DFT results

[HSE06] La2FeGaO6 (lanthanum iron gallium oxide) (R32): theoretical E_gap = 3.98 eV
[HSE06] Rb2ZnSiH6 (P63mc): theoretical E_gap = 4.24 eV